Simulation summary

H-terminated Ge(100)-(2×1) (one H on each dimer atom) after adsorption of 1.6 O per nm², 1.28 nm² surface cell
functional: r²SCAN+rVV10
remark: a rebuilt layer, which a real surface needn't reach; from a provisional projection
average back-bond ICOHP to Ge before surface modification (bonds that stay intact, surface Ge that receives 1 added O): -5.22 eV
mean ICOHP of the intact Ge–Ge back bonds after modification, for surface Ge bonded to 1 added O: -5.26 eV